- LuMn₃Fe₄O₁₂ (Immm, orthorhombic): r²SCAN largest spin moment on one atom 4.060 μB
- Eu₃AlBi₃ (Cmce, orthorhombic): PBE+U largest spin moment on one atom 6.750 μB
- ZrVSe₄ (Pc, monoclinic), -1.2% biaxial strain in the (001) plane: HSE06 largest spin moment on one atom 1.604 μB
- Ta₆PdNi₆Ga₁₆ (Fm3̄m, cubic): GGA-PBE largest spin moment on one atom 0.000 μB
- Mn₃InGaO₆ (Cm, monoclinic): PBE+U largest spin moment on one atom 4.560 μB
- VSe₂ (vanadium(IV) selenide) (P3̄m1, trigonal): HSE06 (remark: not the ground state) largest spin moment on one atom 1.489 μB
- Mn3CrSiO7 (P63): r²SCAN largest spin moment on one atom 4.410 μB
- Cr₂OSe (P4̄m2, tetragonal), spins alternating (110) planes: GGA-PBE largest spin moment on one atom 3.457 μB
- RbNiV2O7 (P2/c): PBE+U largest spin moment on one atom 1.330 μB
- Na4RuIrO6 (C2), at 2 GPa: vdW-DF-cx largest spin moment on one atom 1.434 μB
- CdMnSe2 (Cm), +1.5% uniaxial strain along [001]: LDA largest spin moment on one atom 3.980 μB
- K₂CuCl₄ (P4/mmm, tetragonal), on the lattice of K2PdCl4: GGA-PBEsol largest spin moment on one atom 0.466 μB
- Co₃SSe₂ (P4/nmm, tetragonal), on the lattice of Fe3SSe2: LDA largest spin moment on one atom 0.000 μB
- BiMn₂ScO₆ (R3, rhombohedral), -0.8% biaxial strain in the (0001) plane: LDA+U largest spin moment on one atom 4.349 μB, energy relative to the unstrained cell 1.522 meV/atom, mean in-plane stress, positive in tension -2.569 GPa
- Ti₃NbFe₂B (Fd3̄m, cubic): GGA-PBE largest spin moment on one atom 0.010 μB
- CdCoF₄ (Cmmm, orthorhombic), spins alternating (110) planes: rSCAN largest spin moment on one atom 2.760 μB
- TiBiLa₂O₆ (R3, rhombohedral): LAK largest spin moment on one atom 0.353 μB
- Mg₄VN₄ (P4̄3m, cubic), +2.4% biaxial strain in the (001) plane: HSE06 largest spin moment on one atom 1.045 μB
- NaPtCoF₆ (P4₂nm, tetragonal): r²SCAN largest spin moment on one atom 2.750 μB
- Na₂CuVF₆ (P2₁/c, monoclinic): PBE+U largest spin moment on one atom 1.900 μB
- Sr₄Mn₃F₁₄ (P6̄2m, hexagonal): r²SCAN largest spin moment on one atom 4.610 μB
- GdCuAl₂ (R3̄m, rhombohedral): PBE+U largest spin moment on one atom 7.060 μB
- Na4Mn4PAs3 (Pmm2), spins alternating (100) planes: LDA largest spin moment on one atom 3.683 μB
- Rb₂MnSe₂ (Ibam, orthorhombic): AM05 largest spin moment on one atom 4.398 μB
- Rb3CrSi2O7 (C2/c): r²SCAN largest spin moment on one atom 2.850 μB
- ordered Mg₀.₅Zn₀.₅FeF₅ (C2, monoclinic): PBE0 (remark: not the ground state) largest spin moment on one atom 4.069 μB
- CoGaF₅ (Cmcm, orthorhombic): PBE+U largest spin moment on one atom 2.810 μB
- K₃CrF₆ (Fm3̄m, cubic): PBE+U largest spin moment on one atom 2.910 μB
- Mn2TeSe (P3m1), spins ferromagnetic: optB88-vdW largest spin moment on one atom 4.741 μB
- Cs2Ni3HfF12 (R-3m): r²SCAN largest spin moment on one atom 1.770 μB
- Lu₃CrO₆ (Cmc2₁, orthorhombic): PBE+U largest spin moment on one atom 2.910 μB
- Tl₂CoCrF₇ (Imma, orthorhombic): PBE+U largest spin moment on one atom 2.920 μB